DFT results

Compound	Case	Method	Remark	Diffusion barrier (highest point on the lowest-barrier path through the glass, relative to the lowest-energy site) [eV]
HfAl2O5 with an amorphous structure	one Ar atom, at one cell's bottleneck, in a ring of 4 Al, 1 Hf and 5 O atoms, centred 1.84 Å from the nearest atom of the undisturbed glass, closest contact Ar to O 2.38 Å	r2SCAN on r2SCAN+rVV10 geometries	not checked against measurements; a learned potential made the glass; counted from a lower form of the glass	2.77